Simulation summary

We ran DFT-r2SCAN on Ag2GeS3(0 1 0) in Cc, No. 9 (top layer Ag, then S, from the bulk band edges) and found that its CBM depth below vacuum is 4.83 eV.
We ran DFT-HSE06 on O vacancy in cubic BaSnO3 in Pm-3m (remark: further charges may be stable) and found that its E(2+/1+) - E_VBM is 2.41 eV, its E_CBM - E(2+/1+) is 0.10 eV, its E(1+/0) - E_VBM is 2.51 eV and its E_CBM - E(1+/0) is 0.01 eV.
When a random alloy of Ge0.857Pb0.143Te in R3m is calculated with DFT-HSE06, the calculated smallest valence-to-conduction band separation at the same k-point is 1.10 eV and the calculated band gap bowing parameter is -0.38 eV.
When the H interstitial in As2Se2S in C2/m, No. 12 (under the most favorable growth conditions for the defect) is calculated with r2SCAN+rVV10 with HSE06 band edges, the ΔH_f (E_F = E_VBM + E_g/2) is 1.09 eV.
When a Tb-on-Cu substitution in Cu3GaAl2Se6 (copper gallium aluminum selenide) in C2, No. 5 (position 2a, x/a = 0, y/b = 0, z/c = 0) is calculated with r2SCAN with HSE06 band edges (remark: further charges may be stable), the 300 K emission peak width (FWHM) for capture of a VBM hole by the 0 charge state is 0.39 eV.
When the H interstitial neighboring the N interstitial in baddeleyite-type HfO2 is calculated with DFT-r2SCAN (remark: H_i–N_i(-2) can rearrange into a lower defect; the host may rearrange around H_i–N_i(-2); H_i–N_i can rearrange into a lower defect), the E(0/2-) - E_VBM is 2.49 eV.
When a (1 1 2)-oriented surface of CaSn4Te5 (calcium tin telluride) in I4/mmm, No. 139 (top layer a half layer of CaTe, then SnTe) is calculated with r2SCAN+rVV10, the specific surface energy is 0.41 J m-2.
When a (10-10)-oriented surface of BaNb4O11 (barium niobium oxide) in P6322, No. 182 (top layer a half layer of Nb2O2, then 2 O and 2 O, from the bulk band edges) is calculated with DFT-r2SCAN, the CBM depth below vacuum is 5.24 eV.
We ran DFT-HSE06 on the (10-14) surface of MgSnF6 in R-3 (ending in half a plane of F over half a plane of F and MgSnF2, from the bulk band edges) and found that its CBM depth below vacuum is 4.82 eV.
When the (101) surface of SrMg4Au in Pmma (ending in Mg over Sr) is calculated with DFT-r2SCAN, the E_vac − E_F is 3.13 eV.
We ran r2SCAN with HSE06 band edges on a Sb-on-Sn substitution in foordite (SnNb2O6) (under the most favorable growth conditions for the defect) (remark: further charges may be stable) and found that its formation energy E_f of the defect with charge +1 for a Fermi level at the top of the valence band is -1.56 eV.
When a N-on-O substitution in Li2PdO2 (lithium palladium oxide) in Immm, No. 71 (under the most favorable growth conditions for the defect) is calculated with r2SCAN with HSE06 band edges, the ΔH_f (E_F = E_VBM + E_g/2) is 2.97 eV.
When GeP in P-3m1, No. 164 is calculated with r2SCAN+rVV10, the ΔE_f is 0.00 eV/atom. Measurements on GeP (C2/m) find a formation enthalpy of -21 kJ/mol (298.15 K).
We ran r2SCAN with HSE06 band edges on a F-on-O substitution in Ba3MgTa2O9 (barium magnesium tantalum oxide) in P-3m1, No. 164 (Wyckoff 6i, at 0.17 0.83 0.68 in direct coordinates) (remark: further charges may be stable) and found that its number of unpaired electrons in the +1 charge state is 0.00 and its number of unpaired electrons in the 0 charge state is 1.
We ran DFT-r2SCAN on the (010) surface of Cu2TiTe3 in C2/m (ending in Cu2TiTe3 over Cu2TiTe3) and found that its specific surface energy is 0.44 J m-2.
When the H interstitial in zincblende ZnS is calculated with DFT-HSE06, the total magnetization for charge state q = +1 is 0 Bohr magnetons and the total magnetization for charge state q = -1 is 0 Bohr magnetons.